Simulation summary

1. orthorhombic Ga1 Pt1 Rh1 Si1 U1 [Cmme]: r2SCAN net spin moment 0.00 μB/atom
2. orthorhombic Ni1 O4 Re1 [Cmmm]: PBE net spin moment 0.00 μB/atom
3. tetragonal Ba1 Cl5 Ga1 [P4/nbm]: PBE net spin moment 0.00 μB/atom
4. tetragonal Au2 Lu2 Mn1 [P4/mbm]: r2SCAN net spin moment 0.00 μB/atom
5. triclinic Cs2 Na1 O4 Ru1 [P-1]: PBE net spin moment 0.12 μB/atom
6. monoclinic Ba1 Li3 Mg1 [Cm]: r2SCAN net spin moment 0.07 μB/atom
7. tetragonal Co2 K1 Na1 O4 [I-4]: r2SCAN net spin moment 0.00 μB/atom
8. Ca2N [R-3m]: rev-vdW-DF2 net spin moment 0.00 μB/atom
9. tetragonal Br1 F2 Rb1 [I4/mcm]: r2SCAN+rVV10 net spin moment 0.00 μB/atom
10. Na3(BF4)I2 [Cmc21]: PBE net spin moment 0.00 μB/atom
11. triclinic Br6 Hg2 Pt1 [P-1]: r2SCAN+rVV10 net spin moment 0.00 μB/atom
12. monoclinic As4 Fe1 Ni1 [P2/m]: r2SCAN net spin moment 0.00 μB/atom